Computed values

1. O₃ adsorbed on Si-CH₃-terminated a-SiO₂ (4.1 Si-CH₃ nm⁻²), molecularly adsorbed at 0.69 per nm²: r2SCAN+rVV10 (remark: not checked against measurements; one small patch, and a learned potential made the glass; at best metastable, as a reacted form is lower in r2SCAN+rVV10) energy of adsorption, negative when adsorption is favorable -0.36 eV